gas-phase electron-impact dissociative ionization e + RhClBr2 → RhClBr⁺ + Br + 2e / B2GP-PLYP-D3(BJ)//ωB97X-D3(BJ) (remark: not checked against measurements; a ground state's spin is unsure; spin-contaminated) / reaction threshold energy from thermochemistry at 0 K 11.78 eV
Ru(CO)4 + I⁻ channel of DEA to gaseous RuI(CO)4 / r²SCAN-D4//ωB97X-D3(BJ) (remark: not checked against measurements) / reaction threshold energy from thermochemistry at 0 K -1.02 eV
gas-phase ion-pair dissociation e⁻ + SiH3 → SiH2⁺ + H⁻ + e⁻ / PBE0-D3(BJ)//ωB97X-D3(BJ) (remark: not checked against measurements) / reaction threshold energy from thermochemistry at 0 K 11.38 eV
the gas-phase dissociative ionization e⁻ + Hf(OH)2 → Hf(OH) + OH⁺ + 2 e⁻ / ωB97M-V//ωB97X-D3(BJ) (remark: not checked against measurements) / reaction threshold energy from thermochemistry at 0 K 18.58 eV
gas-phase dissociative ionization e⁻ + Fe(dmbd)(CO)2 → Fe(CO)2 + dmbd⁺ + 2 e⁻, dmbd: 2,3-dimethylbutadiene / ωB97M-V//ωB97X-D3(BJ) (remark: not checked against measurements; a ground state's spin is unsure) / reaction threshold energy from thermochemistry at 0 K 10.34 eV
the gas-phase dissociative electron attachment e⁻ + SiH2ClI → SiH2I + Cl⁻ / PBE0-D3(BJ)//ωB97X-D3(BJ) (remark: not checked against measurements) / reaction threshold energy from thermochemistry at 0 K 0.96 eV
reaction B(SiH3)2(g) + e⁻ → B(SiH3)⁺(g) + SiH3(g) + 2e⁻ / r²SCAN-D4//ωB97X-D3(BJ) (remark: not checked against measurements) / reaction threshold energy from thermochemistry at 0 K 11.53 eV
appearance of Cl⁺ from gaseous RhCl(CO)2 under electron impact (co-products: Rh(CO)2 + 2 e⁻) / ωB97M-V//ωB97X-D3(BJ) (remark: not checked against measurements) / reaction threshold energy from thermochemistry at 0 K 16.66 eV